1. HfSnS₃Se (space group P1̄, #2), substitutional phosphorus impurity at the selenium site (P_Se), 1 out of 4: rVV10 substitution energy 1.91 eV